First-principles data

We ran r²SCAN on Ca<sub>2</sub>AgZn<sub>7</sub> (#115) and found that its shear modulus is 16.5 GPa, its Young's modulus is 45.3 GPa, its Poisson ratio is 0.38, its density is 5.67 g/cm³, its hydrostatic bulk modulus is 59.5 GPa and its universal anisotropy index is 2.1. We ran r²SCAN on Pd<sub>4</sub>Au<sub>2</sub>Bi<sub>3</sub> (#12) and found that its reflectance (450 nm) is 57 %, its reflectance (550 nm) is 60 %, its reflectance (633 nm) is 63 % and its reflectance (650 nm) is 64 %. When AgCd<sub>2</sub>GaSe<sub>4</sub> (#121) is calculated with r²SCAN with spin–orbit coupling, the valence split off energy is 0.27 eV, the valence spin splitting is 23 meV, the valence spin splitting coefficient α is 0.34 eV Å, the conduction spin splitting is 0.00 meV and the conduction spin splitting coefficient α is 0.05 eV Å. When trimanganese tellurate (#148) is calculated with r²SCAN+U, the distance to the next valence band of its spin is 0.01 eV.